Computed values

1. thermal ALD of ruthenium on Ru(10-11) with bis(ethylcyclopentadienyl)ruthenium as the precursor and HCOOH as the co-reactant, doses: 10 Pa for 2 s then 100 Pa for 10 s, with 5 s purges: a mean-field microkinetic model on r2SCAN+rVV10//rev-vdW-DF2 (worse than guessing on published processes) (remark: this model missed its lab check; the model has no sink for the precursor's carbon, so any that stays limits growth; no growth of Ru; that may be false, as this functional puts deposition too far uphill) net growth per cycle of ruthenium at a deposition temperature of 100 °C 0.00 atoms/nm²